Calculations on C8H6O4S2W (P-1) (at 3 GPa) with HSE06+D3 yield a calculated band gap of 2.3 eV.

Calculations on cubic ZrIrCo4 (F-43m) (+0.5% [001] uniaxial strain) with HSE06 yield a calculated band gap of 0.0 eV.

With HSE06, we obtain for tetragonal ZrOS a calculated band gap of 1.6 eV.

With r²SCAN, we obtain for CaSnTi2O6 (P4mm) a calculated band gap of 1.3 eV.